{"compound": "ordered Sc₀.₅In₀.₅N", "space_group": "P4/nmm, No. 129", "method": "SevenNet-0 (machine-learned potential)", "bulk elastic modulus [GPa]": 180}
{"compound": "Zr₂La₃N₄", "space_group": "P-3m1, No. 164", "method": "PET-OMAD-S (machine-learned potential)", "softest optical mode frequency at q = 0 (negative if unstable) [1/cm]": 40.15}
{"compound": "WYN₃", "space_group": "R3c, No. 161", "system": "at 2.5 GPa", "method": "DSH+SOC", "theoretical E_g (direct) [eV]": 2.362}
{"compound": "BiAuCa₂", "space_group": "Fm-3m, No. 225", "system": "biaxial ε_∥ = -1.5%, (001) plane", "method": "PET-OMat-S (machine-learned potential)", "softest optical mode frequency at q = 0 (negative if unstable) [1/cm]": 41.94}
{"compound": "HgIn4As4S", "space_group": "R3m", "method": "HISS", "theoretical band gap [eV]": 0.72}
{"compound": "NbRh3", "space_group": "Pm-3m", "system": "+3% biaxial strain in the (110) plane", "method": "HSE12", "softest optical mode frequency at q = 0 (negative if unstable) [1/cm]": 102.4}
{"compound": "SnSrS₃", "space_group": "Pnma, No. 62", "method": "DFT-r2SCAN", "ρ_calc [g/cm3]": 4.210, "average distance from each atom to its closest neighbor [angstrom]": 2.646, "cell parameter a [angstrom]": 7.158, "b-axis lattice constant [angstrom]": 9.771, "c-axis lattice parameter [angstrom]": 6.823, "average of the 6 shortest interatomic distances from the Sr site [angstrom]": 3.035}
{"compound": "Al₂GaZnLa", "space_group": "Imm2, No. 44", "method": "DFT-PBEsol", "bulk elastic modulus [GPa]": 77}
{"compound": "Mo₄SnS₃Se₇", "space_group": "P3m1, No. 156", "method": "DFT (LDA)", "DOS near E_F (about ±0.4 eV) [states/eV per atom]": 0.586}
{"compound": "GaIr₂Sc", "space_group": "Fm-3m, No. 225", "system": "biaxial ε_∥ = +1%, (110) plane", "method": "SCAN+rVV10", "DOS near E_F (about ±0.2 eV) [states/eV per atom]": 0.086, "E_strain [meV atom⁻¹]": 3.475, "⟨σ_∥⟩ (tension positive) [GPa]": 3.920}
{"compound": "ScI₃", "space_group": "R-3, No. 148", "system": "biaxial ε_∥ = -1.5%, (0001) plane", "method": "rVV10", "softest optical mode frequency at q = 0 (negative if unstable) [1/cm]": 45.50}
{"compound": "CdSr₂Sb₂", "space_group": "Cmc2₁, No. 36", "method": "DFT (LDA)", "theoretical E_g (direct) [eV]": 0.555}
{"compound": "TaRhNi4", "space_group": "F-43m", "method": "DFT-PBEsol", "remark": "without LO-TO splitting", "ω_max(Γ) [1/cm]": 441}
{"compound": "SnGaZn₅", "space_group": "P4/mmm, No. 123", "method": "r²SCAN+SOC", "volume per atom [Å³ per atom]": 17.7}
{"compound": "Cs₂H₆GeO₆", "space_group": "R-3, No. 148", "method": "DFT-r2SCAN", "bulk elastic modulus [GPa]": 19}
{"compound": "MgHfF6", "space_group": "C2/m", "method": "WC", "volume per atom [Å³ per atom]": 15.8}